Simulation summary

Q: What does HSE06 hybrid DFT give for ZnCdGa (space group P4/nmm)?
A: The calculated band gap is 0.0 eV.

Q: What does HSE12 give for the triclinic BaI₄(100) surface (space group P1̄) (thickness t = 11.5 Å)?
A: The calculated band gap is 2.4 eV.

Q: What does DFT-LDA give for monoclinic Bi₃S₄ (space group C2/m)?
A: The calculated band gap is 0.0 eV.

Q: What does HSE06 hybrid DFT give for RuAl6Si2 (space group P-62m)?
A: The calculated band gap is 0.0 eV.